Q: What does HSE06+rVV10 on r2SCAN+rVV10 geometries give for one Pt atom on free-standing graphene with a single C vacancy under 2% biaxial tensile strain (remark: not checked against measurements; leaving the opening costs more)?
A: The activation energy for penetration of the sheet from the site where it lands is 2.34 eV.

Task: estimate the HSE06 on r2SCAN+rVV10 geometries result for ZnO (wurtzite), Mg content 66.7% of cation sites ((0001) film, -1% biaxial strain, one Mg<sub>32</sub>Zn<sub>16</sub>O<sub>48</sub> SQS, lowest-barrier unconstrained switching path found, 48 f.u.).
Answer: theoretical E<sub>g</sub> (at the transition state) 4.15 eV

Q: What does r2SCAN+rVV10//rev-vdW-DF2 give for the decomposition of chemisorbed or physisorbed AlH<sub>3</sub> to surface-bound AlH<sub>2</sub> and H on Al/Ni-terminated NiAl(110) (remark: the same calculation in rev-vdW-DF2 missed its lab check; the top lies below the separated reactants or products)?
A: The reaction barrier measured from the adsorbed reactant is -0.03 eV and the apparent activation energy relative to the gas-phase reactant is -2.55 eV.

Task: estimate the RPBE//rev-vdW-DF2 result for SiCl<sub>2</sub>F_ad → SiClF_ad + Cl_ad on PtSi (011) (Si-terminated, axes b < a < c) (remark: not checked against measurements).
Answer: reaction energy for separately adsorbed reactants and products -0.18 eV

Q: What does r2SCAN+rVV10 give for the band of the O-H stretch of OH bonded to three Hf (one mode per cell) at the reacting site after the step O-H* + HfCl4 → O-HfCl3* + HCl on hydroxylated m-HfO<sub>2</sub>(001) (7.6 μ-OH per nm²) (cell area 1.1 nm²) (remark: the product may have lower forms)?
A: The mean bond length ⟨r⟩ of the stretching bonds is 0.966 Å and the Cartesian force constant of the bonded pair projected onto the bond axis is 47.2 eV/Å².

Task: estimate the GGA-PBEsol result for GaN (wurtzite), Sc content 41.7% of cation sites (fully relaxed, single Ga<sub>28</sub>Sc<sub>20</sub>N<sub>48</sub> SQS, single domain) (remark: the same calculation in r2SCAN+rVV10 missed its lab check).
Answer: piezoelectric coefficient d<sub>33</sub> 20.4 pm/V, piezoelectric coefficient d<sub>31</sub> -7.7 pm/V, piezoelectric coefficient d<sub>15</sub> -3.3 pm/V and effective d33,f of a film clamped by its substrate, along c 10.27 pm/V

Q: What does one-shot HSE06 on r2SCAN+rVV10 orbitals and geometries give for a free-standing (110) film of 6 cation layers cut from tetragonal (P42/nmc) ZrO2 (indexed on a 3.6 × 3.6 × 5.2 Å cell, with 1 × (O replaced by 2 F) on each face per 26 Å² cell) (remark: not checked against measurements; it may have no barrier to the lower form; only metastable; the k-mesh can miss a band edge)?
A: The surface ionization potential on the side where the vacuum level lies higher is 8.99 eV, the surface ionization potential on the side where the vacuum level lies lower is 8.94 eV, the electron affinity of the surface with the higher vacuum level is 3.38 eV, the EA (lower-vacuum-level face) is 3.33 eV and the theoretical E<sub>g</sub> (counting any surface states) is 5.61 eV.

Q: What does PBE0-D3(BJ) give for gaseous NbBr3?
A: The molecular dipole moment is 0.94 D, the orbital energy of the HOMO is -6.30 eV, the theoretical E<sub>gap</sub> (HOMO-LUMO) is 2.71 eV, the ZPE is 5.9 kJ mol⁻¹, the S°_298 is 384 J/(mol K) and the strongest IR band position (harmonic) is 278 1/cm.